Calculated properties

1. MgZn₂O₃ [Cm], Cm order with 50% unlike pairs: rVV10 (remark: doubtful: it includes the strain energy of another functional's geometry) energy relative to the Cm ordering with 44% unlike pairs -0.481 meV/atom
2. ordered CdS₀.₅Se₀.₅ [Cm], Cm order with 50% unlike pairs: DFT (PBEsol) (remark: doubtful: it includes the strain energy of another functional's geometry) energy relative to the Cm ordering with 44% unlike pairs -1.032 meV/atom
3. GaAlP2 [Cm], Cm order with 56% unlike pairs: DFT (PBEsol) energy relative to the Cm ordering with 44% unlike pairs 0.712 meV/atom
4. GaAl₂N₃ [Cm], Cm order with 39% unlike pairs: DFT (PBE) (remark: doubtful: it includes the strain energy of another functional's geometry) energy relative to the Cm ordering with 44% unlike pairs 1.399 meV/atom